DFT results

[rVV10] CoCrS2Br2 in Pmm2, orthorhombic, freestanding sheet, thickness 1 layer: calculated band gap = 0.0 eV
[r2SCAN+SOC] SnSiGe2 in Pm, monoclinic: calculated band gap = 0.0 eV
[GGA-PBEsol] SnSi2 in Imm2, orthorhombic: calculated band gap = 0.2 eV
[GGA-PBEsol] Al2Cu in Pmmm, orthorhombic, (110) facet, slab thickness = 4.3 Å: calculated band gap = 0.0 eV; vs lab value: bulk Al2Cu (Al2Cu type, I4/mcm): band gap 0 eV (a metal, no gap)
[BLYP] Ni2SeS in P-6m2, hexagonal, (11-20) facet, slab thickness = 7.1 Å: calculated band gap = 0.0 eV
[GGA-PBE] RuPtO4 in Cmmm, orthorhombic, (100) facet, slab thickness = 9.7 Å: calculated band gap = 0.0 eV
[GGA-PBEsol] In in Im-3m, cubic, (111) facet, slab thickness = 10.7 Å: calculated band gap = 0.0 eV; vs lab value: bulk In (I4/mmm): band gap 0 eV (a metal, no gap)
[GGA-PBE] CuTiGe in Cmcm, orthorhombic: calculated band gap = 0.0 eV